Fe1 Pt6 V2 in P-62m, No. 189 / PBEsol+DMFT (remark: not the ground state) / long-time d-shell moment in the paramagnet (maximum over sites) 2.218 Bohr magnetons / maximum equal-time d-shell moment 2.616 Bohr magnetons
CsH (caesium hydride) in P-6m2, No. 187, neutral Li at an interstitial site, 36-atom cell / HSE / calculated largest eigenvalue gap in the neighborhood of the Fermi level 3.450 eV / calculated occupied-unoccupied gap 0.000 eV; vs measured: CsH (Fm-3m): band gap 4.4 eV (at zero pressure)
Cs1 Sb1 Sn1 in C2/m, No. 12, neutral Sn vacancy, 36-atom cell / BEEF-vdW / electronic density of states near the Fermi level (within about 0.4 eV) 0.305 states/eV per atom
thortveitite-type dimanganese diphosphate / DSH (remark: not the ground state) / calculated largest eigenvalue gap in the neighborhood of the Fermi level 6.900 eV / calculated occupied-unoccupied gap 6.900 eV / maximum site-projected spin moment 4.524 Bohr magnetons
Ca1 Mg1 S2 in Cmcm, No. 63 / SG4 / lowest optical-branch frequency at the BZ center (negative for an imaginary mode) 83.76 cm^-1 / ε∞ (isotropic average) 5.009 / n∞ (orientational average) 2.238
Cd3 O7 Zn4 in Cm, No. 8, Cu-for-Zn substitution (site 3 of 4), 1 in 12 / r²SCAN / substitution energy E_sub 2.44 eV
ordered Cd0.25Zn0.75Se0.5Te0.5 in R3m, No. 160, neutral Se vacancy (next to 4 Zn), 32-atom cell, from the pure elements / r2SCAN-L (remark: doubtful: it includes the strain energy of another functional's geometry) / energy of formation 3.32 eV
Al5 Co1 Pd4 in P4/mmm, No. 123, (101) surface, 11.6 Å film / r²SCAN / total magnetic moment per atom 0.07 μB per atom